Calculated properties

According to r²SCAN, orthorhombic SrLa₂Mg₃Pd₆Hg₃ (space group #22) has a mean distance from La to its 8 nearest neighbours of 3.198 Å.